First-principles data

Within GGA-PBEsol, Os<sub>3</sub>IrB<sub>4</sub> [Fmm2, orthorhombic] is found to have a net spin moment of 0.00 μB/atom.

Within r²SCAN+rVV10, Ba3BiAlO3 [P21/m] is found to have a net spin moment of 0.00 μB/atom.

Within r²SCAN, LaSmThAl6 [P-6m2] (remark: 4f moments left out) is found to have a net spin moment of 0.00 μB/atom.

NiZnSb<sub>2</sub> [P-3m1, trigonal] was studied in r²SCAN, where its net spin moment equals 0.00 μB/atom.

AcCuSn [P6<sub>3</sub>/mmc, hexagonal] was studied in r²SCAN, where its net spin moment equals 0.00 μB/atom.

Within r²SCAN+rVV10, SnF<sub>3</sub> [R-3, rhombohedral] is found to have a net spin moment of 0.00 μB/atom.

RbCu<sub>2</sub>Si [Cmmm, orthorhombic] was studied in r²SCAN+rVV10, where its net spin moment equals 0.00 μB/atom.

Within r²SCAN+rVV10, KCaP [P4/nmm, tetragonal] is found to have a net spin moment of 0.00 μB/atom.

Within GGA-PBEsol, Sr<sub>2</sub>Ir<sub>2</sub>I [P-6m2, hexagonal] (remark: the magnetic order is undecided) is found to have a net spin moment of 0.06 μB/atom.

LiGa2TaO6 [R3] was studied in r²SCAN, where its net spin moment equals 0.00 μB/atom.

KNa<sub>4</sub>Cl<sub>5</sub> [R-3m, rhombohedral] was studied in r²SCAN, where its net spin moment equals 0.00 μB/atom.

Within r²SCAN, RhSn<sub>2</sub> [Cmce, orthorhombic] is found to have a net spin moment of 0.00 μB/atom.

Pt3In8 [Pm-3m] was studied in r²SCAN+rVV10, where its net spin moment equals 0.00 μB/atom.

Within GGA-PBE, ScMg3 [I-43m] is found to have a net spin moment of 0.00 μB/atom.

silver tungsten sulfide [I-42m, tetragonal] was studied in r²SCAN+rVV10, where its net spin moment equals 0.00 μB/atom.

Within r²SCAN, sodium trisilicate [C2/c, monoclinic] is found to have a net spin moment of 0.00 μB/atom.